Simulation summary

Cu_Si substitutional defect at the coincidence-site interface of tetragonal-phase MoSi$_{2}$(110) and Ta-terminated WC-structured TaN(0001), area per solute 0.71 nm², supercell with 4:9 surface cells, rotation angle 0.1°, in-plane strains in TaN of 2.8% and 2.5%; r2SCAN (remark: not checked against measurements; an idealized interface, with no sites tried inside the TaN; the host has moments that may be an artifact; the conductor would break within itself first); E$_{seg}$^FS, substitutional solute from bulk MoSi$_{2}$ to the MoSi$_{2}$ fracture surface (negative = bound) -0.95 eV
substitutional Cu on Si sites at the MoSi$_{2}$(110)/TiN(111) interface (tetragonal MoSi$_{2}$, Ti-terminated TiN), area per solute 0.71 nm², supercell with 4:9 surface cells, rotation angle 0.1°, in-plane strains in TiN of 0.9% and 0.6%; r2SCAN (remark: not checked against measurements; an idealized interface, with no sites tried inside the TiN; the conductor would break within itself first); E$_{seg}$^FS, substitutional solute from bulk MoSi$_{2}$ to the MoSi$_{2}$ fracture surface (negative = bound) -0.93 eV
Al-for-Mo substitution at the coincidence interface of Ti(0001) on tetragonal MoSi$_{2}$(110), solute coverage 1 atom per 0.71 nm², 4:9 coincidence cell, 0.1° rotation, Ti strained 2.8% and 2.5%; r2SCAN (remark: not checked against measurements; an idealized interface, with no sites tried inside the Ti; the conductor would break within itself first); E$_{seg}$^FS, substitutional solute from bulk MoSi$_{2}$ to the MoSi$_{2}$ fracture surface (negative = bound) -3.17 eV